First-principles data

r²SCAN gives LuB12 in Fm-3m a magnetization M of 0.0 μB per atom.
r²SCAN+rVV10 predicts that In2Te3Se2 in C2/m, no. 12 has a magnetization M of 0.0 μB per atom.
r²SCAN gives Gd9Ti6NbO28 in Pm (remark: the magnetic order is undecided) a magnetization M of 0.2 μB per atom.
r²SCAN+U gives MnPdPt2O6 in P2/m a magnetization M of 0.3 μB per atom.
r²SCAN+rVV10 gives ZnIn2Ga2As4Te in P1, no. 1 a magnetization M of 0.0 μB per atom.
r²SCAN+rVV10 gives KSi3As3 in Pmn2_1, no. 31 a magnetization M of 0.0 μB per atom.
r²SCAN predicts that MgScCrS4 in Imma, no. 74 has a magnetization M of 0.0 μB per atom.
r²SCAN+rVV10 predicts that CdBe4Te5 in P-4m2, no. 115 has a magnetization M of 0.0 μB per atom.